DFT results

HSE06 predicts that Mg2TiO4 (Pnma) has a theoretical smallest valence-to-conduction band separation at the same k-point of 6.33 eV, a calculated density of 3.40 g cm⁻³ and a decomposition energy ΔE_d (compound minus competing phases) of 64 meV per atom. In experiments on Mg2TiO4 (Fd-3m), the density is 3.52 g/cm³ (293 K).